First-principles data

* V_O defect in the interface region of Al2O3 on In0.5Ga0.5As(110), 3.3 Å into the amorphous Al2O3 from interface 2, the lower (110) face of In0.5Ga0.5As against Al2O3, at a site bonded to 3 Al, Fermi level at the VBM of In0.5Ga0.5As, against O2 molecules: r²SCAN (remark: one site in one model; not checked against measurements) formation energy of the defect with charge q = 0 6.64 eV
* diamond cubic Si, complex formed by substitutional Ga and substitutional Te, charge 0, spin 1/2, about C3v symmetry, nucleus: Si with 3 Si at 2.33 to 2.34 Å and 1 Te at 2.62 Å, with the most spin, mean of 3 alike: r2SCAN on HSE06 geometries (remark: the cell is far too small for this state; sensitive to the k-mesh; the isotropic part lacks core polarization) ²⁹Si isotropic hyperfine coupling constant -15.1 MHz, axial spin-dipolar term b of the ²⁹Si A-tensor (A∥ = a_iso + 2b) -8.43 MHz